* NaUF5 in P21/c: r2SCAN+U hull distance 117 meV atom⁻¹, ρ_calc 4.39 g/cm3; vs observed: NaUF5 (rhombohedral, R-3): density = 5.81 g/cm³ (X-ray diffraction)
* Zr₄NS₅ in C2/m: DFT (r2SCAN) zirconium 4d density of states at the Fermi energy per eV per zirconium atom 0.48, nitrogen 2p density of states at the Fermi energy per eV per nitrogen atom 0.032, sulfur 3p density of states at the Fermi energy per eV per sulfur atom 0.10
* CaPt₅B₂ in Immm: DFT (r2SCAN) maximum ρλ over the transport axes 19.1 ×10⁻¹⁶ Ω m²
* TiTa₂Se₂S₄ in P3m1: r2SCAN+rVV10 Ta–S nearest-neighbor distance 2.48 Å, Ti–Se nearest-neighbor distance 2.54 Å
* Cu₂FeTi₃S₈ in R3̄m: hybrid DFT (HSE06) calculated bandgap 0.2 eV
* La₂IrPt₃Si₄ in P4̄m2: DFT (r2SCAN) position of the reflectivity dip 520 nm, R_min at the reflectivity dip 42 %
* LuNiBC in P4/nmm: DFT (r2SCAN) zz component of the Lu electric-field-gradient tensor in its principal axis system 9.10 ×10²¹ V/m², EFG asymmetry parameter η at the Lu site 0.00, size of the Lu NMR quadrupolar coupling C_Q 768 MHz, Lu NQR frequency ν_NQR (highest line) 165 MHz, zz component of the Ni electric-field-gradient tensor in its principal axis system 4.21 ×10²¹ V/m², EFG asymmetry parameter η at the Ni site 0.00
* AcOCl in P4/nmm: DFT (r2SCAN) energy offset between the first and second valence bands 0.00 eV
* C₁₄H₁₄CuN₈O₁₂ in P1̄: r2SCAN+rVV10 C45 -3.8 GPa, C46 3.7 GPa, C56 0.0 GPa
* TiFeNi2 in P4/mmm: DFT (r2SCAN) real part of the dielectric function at 633 nm 7.3, ε_2 at 633 nm 43
* Ti₆Ni₁₆Si₇ G-phase: DFT (r2SCAN) modulus of rigidity 116 GPa, modulus of elasticity in tension 295 GPa, Poisson's ratio 0.27, ρ_calc 6.94 g/cm3, inverse volume compressibility 215 GPa, A^U 0.01
* Ag₃PtCl₈ in C222: r2SCAN+rVV10 ΔE_f -0.7 eV/atom